Simulation summary

| formula | symmetry | theory | result | expt. |
|---|---|---|---|---|
| Cu2ZnSiSeS3 | Cm | DFT-HSE06 | calculated minimum direct band gap 2.32 eV; calculated fundamental gap including spin–orbit effects 2.31 eV | - |
| La2Zr2O7 | Cmc2_1 | DFT-HSE06 | calculated minimum direct band gap 5.39 eV; volumetric mass density 5.84 g/cm^3; energy relative to competing phases 69 meV atom⁻¹ | La2Zr2O7 (pyrochlore, Fd-3m): density 6.05 g/cm³ (ceramic, theoretical X-ray density, XRD lattice constant) |